Calculated properties

Formula, Space group, System, Functional, Remark, Result
LaNiO3, Pm-3m, -, DFT-LDA, doubtful: it includes the strain energy of another functional's geometry, formation enthalpy -2.52 eV atom⁻¹
CH4N2Te, P21212, at 0.5 GPa, DFT-LDA, -, hole effective mass (harmonic mean over directions) 0.668 m_0